{"compound": "hexagonal lithium cadmium borate", "space_group": "P6̄, No. 174", "system": "In_Cd, 1 in 6", "method": "PET-OMat-S (machine-learned potential)", "ΔE_sub [eV]": 0.30}
{"compound": "rhombohedral antimony telluride", "system": "Co_Sb, 1 in 14", "method": "SevenNet-l3i5 (machine-learned potential)", "remark": "doubtful: it includes the strain energy of another functional's geometry", "ΔE_sub [eV]": 0.50}